First-principles data

PBEsol gives hcp cobalt a unit-cell edge length a of 2.455 angstrom, a cell parameter along the c axis of 3.970 angstrom, a mass per unit volume of 9.447 g/cm³, a mean nearest-neighbour (NN) spacing of 2.439 angstrom and a shortest Co nearest-neighbor distance of 2.439 angstrom. Experiment gives it a = 2.507, c = 4.069 Å (hexagonal) and a density of 8.9 g/cm³ (α, hexagonal).
PBE predicts that Lu3NiGa5 (P-62m) ([0001] axis strained uniaxially by -0.5%) has a unit-cell edge length a of 6.797 angstrom, a cell parameter along the c axis of 4.155 angstrom, a mass per unit volume of 9.313 g/cm³, a mean nearest-neighbour (NN) spacing of 2.681 angstrom, a shortest Lu–neighbor distance in the first coordination shell of 2.772 angstrom and a longest Lu bond length in the first coordination shell of 3.568 angstrom.